DFT results

| Crystal | Symmetry | System | Theory | Remark | Result |
|---|---|---|---|---|---|
| W2MoVTe8 | P3m1 | - | MS0 | doubtful: it includes the strain energy of another functional's geometry | formation energy -0.19 eV/atom |
| TaSe2 | R-3m | ε_[1-100] = +0.8%, uniaxial | r²SCAN+D3(BJ) | - | mean density of states in a window of roughly ±0.2 eV centred on EF 0.545 states/eV per atom; avg. Fermi velocity vF 4.949 10⁵ m/s; strain energy per atom 0.584 meV/atom; uniaxial stress (+ tensile, − compressive) 1.011 GPa |
| TiRuAl | Amm2 | +3% uniaxial deformation along [001], cell otherwise fixed | PET-OMAD-S (machine-learned potential) | - | strain energy per atom 10.49 meV/atom; uniaxial stress (+ tensile, − compressive) 7.248 GPa |
| zinc blende BeTe | - | ε_[110] = -2.4%, uniaxial | r2SCAN | - | mean atomic volume 22.3 A^3/atom |
| YCo2Ge2 | I4/mmm | - | r²SCAN+rVV10 | - | mean atomic volume 15.4 A^3/atom |
| NbTiMoCo | P4mm | - | PBEsol | - | formation energy -0.18 eV/atom |
| InAl4NSb4 | R3m | - | PBEsol | - | mean atomic volume 26.2 A^3/atom |
| Mg2GdAu | I4/mmm | - | WC | - | mean density of states in a window of roughly ±0.4 eV centred on EF 1.280 states/eV per atom; largest local spin magnetic moment μ_spin 7.091 Bohr magnetons |